Simulation summary

Task: estimate the r2SCAN result for an O atom (bonded to 1 Ga and 2 Zn; 3.03 Å from the defect) at interstitial H (charge +1; as a hydroxyl; nearest metals Zn at 2.4 Å, Zn at 2.6 Å, Zn at 2.9 Å, In at 2.9 Å and In at 3.4 Å) in amorphous In-Ga-Zn oxide (In:Ga:Zn = 1:1:2) (remark: not checked against measurements; a learned potential made the glass; without the cell's charged background, about 0.2 eV higher per unit of positive charge; with the core hole its sign may differ).
Answer: initial-state oxygen 1s core-electron binding energy minus its mean value in the film without defects -0.01 eV and O 1s BE shift (initial state only, same atom, defective minus pristine) 0.10 eV

Q: What does r2SCAN+rVV10//rev-vdW-DF2 give for MoO₂Cl₂* → MoO₂Cl* + Cl* on the Mo/N-terminated β-Mo₂N(001) surface (remark: this method puts whole depositions too far uphill)?
A: The reaction energy with each species adsorbed separately is 0.40 eV.

Task: estimate the ωB97M-V without VV10//ωB97X-D3(BJ) result for gaseous SnMe(NH2)3 (name: triamido(methyl)tin) (remark: not checked against measurements).
Answer: orientationally averaged static electronic polarizability 11.9 Å3

Q: What does ωB97M-V//ωB97X-D3(BJ) give for RhF(CO)₃⁻(g) → Rh(CO)₃(g) + F⁻(g) (remark: not checked against measurements)?
A: The reaction energy for dissociation at 0 K is 2.17 eV.

Task: estimate the PBEsol ΔSCF on r2SCAN+rVV10 geometries result for an O atom (bonded to O, and to Si of the surface) of intact adsorbed O2 on clean C54-TiSi₂(001) slab (coverage 0.64 per nm²) (remark: not checked against measurements; the thin slab distorts; the surface is metastable, as it has a lower form; at best metastable, as a reacted form is lower).
Answer: work-function-corrected O 1s binding energy shift vs. O with 2 bonded H neighbours in H₂O vapour (Φ of the adsorbate-free surface added) -4.50 eV

Task: estimate the rev-vdW-DF2 result for CH₃ adlayer on Si-terminated NbSi₂(10-12) (1.53 nm² cell) (remark: not checked against measurements; the surface itself rearranges; may be far too high, as forms that rebuild the surface were set aside).
Answer: E_ads per adsorbate at 9.8 nm⁻² (average, negative = bound) -2.04 eV

Q: What does PBEsol give for SrTiO₃ perovskite (2 Sc_Ti + 1 O vacancy per 4 f.u.) (lowest arrangement found, stress-free, space group Cm, pseudocubic axes a ≤ b ≤ c) (remark: the same calculation in r2SCAN+rVV10 missed its lab check; omits the quantum motion that keeps real SrTiO3 non-polar)?
A: The soft-mode frequency along the a axis is 148 1/cm, the polar soft-mode frequency ωSM along b is 283 1/cm, the c-axis soft-mode frequency is 112 1/cm, the ratio of the soft-mode dielectric strength to the ionic permittivity along a is 0.13, the soft-mode share of the b-axis lattice permittivity is 0.44 and the soft-mode dielectric strength normalised to the sum over all polar phonons (E ∥ c) is 0.27.

Task: estimate the transition-state theory on r2SCAN+rVV10 result for one HCl molecule in phosphosilicate glass with one P to eight Si (modelled as Si32P4O74) (at one cell's bottleneck, in a ring of 8 Si, 2 P and 10 O atoms, centred 2.03 Å from the nearest atom of the undisturbed glass, closest contact H to O 1.36 Å) (remark: not checked against measurements; the glass is a bond-switching model; may hold only below about 10^5 Pa; for the intact gas, which may also react with the glass; uncertain by an order of magnitude or more; a real film may be far more permeable).
Answer: decadic logarithm of the gas permeability coefficient in mol·m⁻¹·s⁻¹·Pa⁻¹ for that cell at infinite dilution and 25 °C -25.5

Q: What does optB88-vdW//rev-vdW-DF2 give for the surface reaction CHCCHCCCH* + O* ⟶ CHCCCHCC* + OH* on the Ru(10-11) slab (remark: not checked against measurements)?
A: The reaction energy with each species adsorbed separately is 0.56 eV.

Q: What does r2SCAN+rVV10 give for the reaction [C4H10O3P]H* + MoCl5 → [C4H10O3P]MoCl4* + HCl at a full inhibitor layer of butylphosphonic acid (bound by BuPO3H2 + OH* → PC4H10O3* + H2O; 4.5 per nm²), less one molecule per cell, on hydroxylated m-ZrO₂(-111) with 4.5 × 10¹⁴ bridging OH/cm² (1.33 nm² cell) (remark: not checked against measurements; an unconfirmed saddle; the reference layer relaxed to a lower form)?
A: The ΔETS (vs. separated reactants) is 0.25 eV and the energy barrier with respect to the adsorbed state is 0.94 eV.

Q: What does harmonic transition-state theory on RPBE//rev-vdW-DF2 give for the elementary step AlCl₂I* → AlClI* + Cl* at the Al/Ni-terminated (110) surface of NiAl?
A: The log10(k_rev/s⁻¹) at 300 °C, per site at unit coverages is 11.3 and the log10 of the fraction of gas-phase collisions with the surface that lead to reaction at 300 °C is -1.7.

Q: What does rev-vdW-DF2//r2SCAN+rVV10 give for Mo(CO)6 adsorbed on a full inhibitor layer of benzotriazole (bound by benzotriazole + OH* → C6H4N3* + H2O; 3.6 per nm²), less one molecule per cell, on non-crystalline Al₂O₃ with 7.2 surface OH groups per square nanometer (1.11 nm² cell) (remark: not checked against measurements; includes a rearrangement of the surface; one patch of a glass that a learned potential made; the slab has a lower form)?
A: The ΔE_ads for the molecularly adsorbed state (negative = stable) is -0.64 eV.

Q: What does transition-state theory on optB88-vdW//r2SCAN+rVV10 give for tricarbonyl(1,3-cyclohexadiene)ruthenium adsorbed on amorphous Ta2O5 with 4.7 OH per nm² (1.27 nm² cell) (remark: not checked against measurements; one patch of a glass that a learned potential made; the slab has a lower form)?
A: The Arrhenius E_des for intact molecular desorption at 250 °C is 1.14 eV, the log10 of the rate constant for non-dissociative desorption in s⁻¹ at 150 °C is 4.7, the log10 of the rate constant for non-dissociative desorption in s⁻¹ at 250 °C is 7.3, the log10 of the rate constant for non-dissociative desorption in s⁻¹ at 350 °C is 9.1 and the log10 of the rate constant for non-dissociative desorption in s⁻¹ at 450 °C is 10.3.

Q: What does PBEsol (partly with r2SCAN force constants) + T-matrix and Boltzmann transport give for a B_Ga center in alpha-Ga₂O₃ in R-3c (neutral, B relaxed off the site, 1e20 defects/cm³) (remark: the same calculation in r2SCAN missed its lab check; the change in the bonds probably reaches beyond the atoms calculated)?
A: The mean defect scattering rate of 1.5 THz phonons is 2.9 ns⁻¹, the mean defect scattering rate of 2 THz phonons is 11 ns⁻¹, the mean defect scattering rate of 3 THz phonons is 110 ns⁻¹, the mean defect scattering rate of 4 THz phonons is 100 ns⁻¹, the mean defect scattering rate of 6 THz phonons is 110 ns⁻¹ and the mean defect scattering rate of 8 THz phonons is 140 ns⁻¹.

Task: estimate the scalar-relativistic Hartree-Fock result for an isolated neutral K–Xe atom pair (lowest electronic state found, classical scattering by the repulsive part of the potential, by centre-of-mass energy) (remark: not checked against measurements).
Answer: σMT(E = 100 eV) 5.54 Å², σMT(E = 300 eV) 3.10 Å², σMT(E = 1000 eV) 1.48 Å² and σMT(E = 3000 eV) 0.721 Å²

Q: What does PBEsol give for calcium-doped Hf₀.₅Zr₀.₅O₂ in the polar Pca2_1 phase, Ca on 3.12% of cation sites with compensating V_O on 1.56% of O sites ((001) film at +1% biaxial strain, one quasi-random Zr16Hf15CaO63 cell, uniform polarization reversal through the tetragonal structure) (remark: not checked against measurements; the tetragonal structure is no minimum here, so the path may pass by others)?
A: The E_reversed − E_initial (dopants fixed in place) is 13.8 meV per formula unit and the Psp (half the switching charge along c) is 46.5 μC/cm2.

Q: What does ωB97M-V/SMD//B3LYP-D4 give for F⁻-induced Si–N bond scission in Si(NH₂)₃-NH₂ (a cluster representing silicon nitride) in water (3 further explicit waters, etchant at 1 mol/L, associative path) (remark: this method missed its lab check)?
A: The relative free energy of the product complex (PC) at 25 °C, with the sum of the isolated reactants set to zero is 0.6 kJ mol⁻¹.

Q: What does RPBE//r2SCAN+rVV10 give for the reaction SiH2I2 → SiH2I* + I* on bare (111) face of copper (0.88 nm² cell) (remark: not checked against measurements)?
A: The energy of the adsorbed products relative to the separated reactants is -0.62 eV.

Task: estimate the r2SCAN+rVV10//rev-vdW-DF2 result for CH2C(CH2)NCCHN adsorbed on Ni-terminated δ-Ni2Si(100) (axes b < a < c) (remark: the same calculation in rev-vdW-DF2 missed its lab check).
Answer: formation energy w.r.t. CH₄(g) + NH₃(g) + H₂(g) 7.29 eV

Task: estimate the HSE06 on r2SCAN geometries result for an H atom (neighbours Zn at 1.61 Å (which has 3 O), Zn at 1.75 Å (4 O); nearest O at 2.53 and 2.53 Å) at an O vacancy holding one H (charge 0; as H on metal; the missing O was bonded to 1 Ga and 2 Zn; nearest metals Zn at 1.4 Å, Zn at 2.0 Å, Ga at 2.6 Å, Ga at 3.2 Å and Zn at 3.5 Å) in amorphous Ga-Zn mixed oxide with a molar Ga-to-Zn ratio of 1:2 (remark: a learned potential made the glass; this form is never the stable one in HSE06).
Answer: local s spin magnetization inside the PAW sphere 0.002 electrons

Task: estimate the LAK ΔSCF on r2SCAN geometries result for a Zn atom (neighbours O at 1.89 and 1.99 Å; H at 1.57 Å; nearest metal Zn at 2.94 Å; 1.57 Å from the defect) at an O vacancy holding one H (charge +1; as H on metal; the missing O was bonded to 1 Ga and 2 Zn; nearest metals Zn at 1.8 Å, Zn at 2.6 Å, Ga at 3.5 Å, Zn at 3.6 Å and Zn at 3.6 Å) in non-crystalline InGaZnO₄ (remark: not checked against measurements; a learned potential made the glass; includes a lasting rearrangement of the glass; without the cell's charged background, about 0.2 eV higher per unit of positive charge).
Answer: Zn 2p core-level binding energy shift relative to the Zn average in the defect-free film 1.07 eV

Q: What does HSE06 ΔSCF on r2SCAN+rVV10 geometries give for an O atom (in C5H8O2; bonded to C, and to Si of the surface; accepting an H bond from O) of reacted acetylacetone (enol) (turned into C6H11O2 (with CH3 from the slab, on Si)) on SiO₂(101) (α-cristobalite, OSiMe3: 2.4 nm⁻², OH: 2.4 nm⁻²) (coverage 0.61 per nm²) (remark: not checked against measurements; one of several forms of this termination; other products may be lower)?
A: The chemical shift ΔEb of the O 1s photoelectron line against C-bonded O in acetylacetone vapour is -0.61 eV.

Task: estimate the PBEsol result for P42/nmc Hf₀.₅Zr₀.₅O₂ containing 6.25 cation% La, compensating O vacancies on 1.56% and further uncompensated O vacancies on 1.56% of the O sites (stress-free, one quasi-random Hf15Zr15La2O62 cell) (remark: the same calculation in r2SCAN+rVV10 missed its lab check; the tetragonal cell is distorted, and is tetragonal only on average; the cell is held, and may deform if free; linear only in small fields; functionals disagree widely; the atoms moved further after the cell was relaxed, which leaves some stress).
Answer: mean static dielectric constant at fixed strain 42.8, ε_min^S (static, smallest principal value) 24.2, intermediate principal component of the static permittivity tensor (clamped) 46.3 and highest principal static relative permittivity at constant strain 58.0

Q: What does HISS give for a Ni_C center in cubic C in Fd-3m (net spin 1 μB at charge +1 and 2 μB at charge 0) (remark: the spin is unsure; such values missed their lab check)?
A: The Eem for electron capture at q = +1 (vertical, if radiative) is 4.23 eV, the vertical defect-to-conduction-band transition energy, initial charge 0 is 4.69 eV, the Eem for hole capture at q = 0 (vertical, if radiative) is 1.33 eV and the vertical optical ionization energy, hole to the valence band, initial charge state +1 is 1.79 eV.